Calculated properties

HfZrO4 in Pc, Si on Hf's site next to Ta on Hf's site, polar orthorhombic phase, Hf and Zr in alternate (001) planes, charge -1
functional: r2SCAN meta-GGA
remark: such values missed their lab check
initial-state shift in O 1s core-electron binding energy (ΔCEBE) from its perfect-crystal value, for a single atom 1.4 Å from the defect center: -0.11 eV
initial-state shift in O 1s core-electron binding energy (ΔCEBE) from its perfect-crystal value, for a single atom 1.6 Å from the defect center: -0.40 eV
initial-state shift in O 1s core-electron binding energy (ΔCEBE) from its perfect-crystal value, for a single atom 2.1 Å from the defect center: 0.27 eV
initial-state shift in O 1s core-electron binding energy (ΔCEBE) from its perfect-crystal value, for a single atom 2.6 Å from the defect center: -0.09 eV
initial-state shift in O 1s core-electron binding energy (ΔCEBE) from its perfect-crystal value, for a single atom 2.7 Å from the defect center: 0.19 eV
initial-state shift in O 1s core-electron binding energy (ΔCEBE) from its perfect-crystal value, for a single atom 2.8 Å from the defect center: 0.08 eV

quartz (silicon(IV) oxide) in P3$_{2}$21, No. 154, $\mathrm{Sn_{Si}}$–$\mathrm{Na_{i}}$ complex, in the q = +1 charge state
functional: r2SCAN meta-GGA
remark: such values missed their lab check
initial-state shift in O 1s core-electron binding energy (ΔCEBE) from its perfect-crystal value, for a single atom 1.3 Å from the defect center: 1.22 eV
initial-state shift in O 1s core-electron binding energy (ΔCEBE) from its perfect-crystal value, for a single atom 2.2 Å from the defect center: 0.75 eV
initial-state shift in O 1s core-electron binding energy (ΔCEBE) from its perfect-crystal value, for a single atom 2.4 Å from the defect center: 0.82 eV
initial-state shift in O 1s core-electron binding energy (ΔCEBE) from its perfect-crystal value, for a single atom 2.6 Å from the defect center: 1.32 eV
initial-state shift in Si 2p core-electron binding energy (ΔCEBE) from its perfect-crystal value, for a single atom 2.6 Å from the defect center: 0.92 eV
initial-state shift in O 1s core-electron binding energy (ΔCEBE) from its perfect-crystal value, for a single atom 2.9 Å from the defect center: 1.17 eV

hafnon (hafnium(IV) silicate), $\mathrm{B_{Si}}$–$\mathrm{V_{O}}$ complex, in the q = +1 charge state
functional: r2SCAN meta-GGA
remark: such values missed their lab check
initial-state shift in O 1s core-electron binding energy (ΔCEBE) from its perfect-crystal value, for a single atom 1.5 Å from the defect center: 0.42 eV
initial-state chemical shift of the O 1s binding energy with respect to the defect-free host, averaged over 2 atoms located 1.9 Å from the center of the defect: 0.23 eV
initial-state chemical shift of the O 1s binding energy with respect to the defect-free host, averaged over 2 atoms located 3.0 Å from the center of the defect: 0.34 eV
initial-state chemical shift of the O 1s binding energy with respect to the defect-free host, averaged over 2 atoms located 3.2 Å from the center of the defect: 0.54 eV
initial-state shift in O 1s core-electron binding energy (ΔCEBE) from its perfect-crystal value, for a single atom 3.3 Å from the defect center: 0.71 eV
initial-state chemical shift of the oxygen 1s binding energy, referenced to the perfect host, for the atom with the 3rd highest value among 3 distinct kinds located 3.9 Å from the centre of the defect: 0.19 eV

zircon-type ZrSiO$_{4}$, $\mathrm{La_{Zr}}$ defect, in the q = -1 charge state
functional: r2SCAN meta-GGA
remark: such values missed their lab check
initial-state chemical shift of the O 1s binding energy with respect to the defect-free host, averaged over 4 atoms located 2.3 Å from the center of the defect: -0.74 eV
initial-state chemical shift of the O 1s binding energy with respect to the defect-free host, averaged over 4 atoms located 2.5 Å from the center of the defect: -0.60 eV